v2-sregTM predicts that trigonal SrAu2Ga2Sn(11-20) surface (space group P-3m1, no. 164) (9.0 Å thick) has a density of states within about 0.2 eV of the Fermi level of 0.407 states/eV per atom.

PBEsol predicts that rhombohedral In8GaSn6(10-11) surface (space group R-3, no. 148) (13.6 Å thick) has a density of states within about 0.2 eV of the Fermi level of 0.449 states/eV per atom.

r2SCAN gives tetragonal MgZrZn2(110) surface (space group P4/mmm, no. 123) (4.4 Å thick) a density of states within about 0.2 eV of the Fermi level of 0.956 states/eV per atom.

HSEsol+SOC predicts that a (10-11)-oriented film of LaZn2As2 (roughly 10 angstroms thick, using the ordered phase's crystallographic axes) has a density of states within about 0.2 eV of the Fermi level of 0.313 states/eV per atom.

r2SCAN+SOC predicts that a (001) film of CoPt (about 7 Å thick) has a density of states within about 0.2 eV of the Fermi level of 1.065 states/eV per atom, a largest spin moment on one atom of 2.032 μB and a largest orbital moment on one atom, in size of 0.076 μB.

r2SCAN gives tetragonal TaPd(110) surface (space group P4/nmm, no. 129) (11.6 Å thick) a density of states within about 0.2 eV of the Fermi level of 0.697 states/eV per atom.

r2SCAN predicts that hexagonal ScZnIn(11-20) surface (space group P63mc, no. 186) (8.9 Å thick) has a density of states within about 0.2 eV of the Fermi level of 0.656 states/eV per atom.

HISS predicts that monoclinic Hf3Ti2TaN6(010) surface (space group C2/m, no. 12) (14.0 Å thick) has a density of states within about 0.2 eV of the Fermi level of 0.289 states/eV per atom.

TM predicts that a 2D slab of hexagonal Fe3GeTe2 (space group P63/mmc, no. 194) (1 layer thick) has a density of states within about 0.2 eV of the Fermi level of 0.525 states/eV per atom, a spin polarisation near the Fermi level of 29.68 % and a largest spin moment on one atom of 2.567 μB.

HSE06 gives a (101)-oriented film of Mn2Co4Ga2C (slab thickness of about 8 Å, indexed in the ordered cell, Co atoms nearest the surface replaced with Fe) a density of states within about 0.2 eV of the Fermi level of 0.207 states/eV per atom, a spin polarisation near the Fermi level of 4.89 % and a largest spin moment on one atom of 3.556 μB.

PBEsol predicts that tetragonal La4AgAl(110) surface (space group P4/mmm, no. 123) (5.4 Å thick) has a density of states within about 0.2 eV of the Fermi level of 1.159 states/eV per atom.

PBEsol gives hexagonal TiNb2N3(11-20) surface (space group P-6m2, no. 187) (7.3 Å thick) a density of states within about 0.2 eV of the Fermi level of 0.495 states/eV per atom.